r2SCAN+rVV10 predicts that C$_{12}$H$_{12}$F$_{3}$NO$_{3}$S in P1, no. 1 has a shortest C–H bond length of 1.08 Å, a shortest C–O bond length of 1.21 Å, a shortest C–F bond length of 1.34 Å, a shortest C–C distance of 1.38 Å, a shortest C–N bond length of 1.39 Å and a shortest O–S bond length of 1.43 Å.
r2SCAN+rVV10 gives Cs2Tl3Br5 in C2/m a shortest Tl–Br bond length of 3.20 Å and a shortest Cs–Br bond length of 3.62 Å.
DFT-r2SCAN predicts that CaSi$_{2}$ in P4$_{3}$32, no. 212 has a shortest Si–Si distance of 2.35 Å and a shortest Ca–Si bond length of 3.13 Å.
DFT-r2SCAN gives Li2SbBS4 in Pmn21 a shortest B–S bond length of 1.91 Å, a shortest Li–S bond length of 2.43 Å and a shortest Sb–S bond length of 2.46 Å.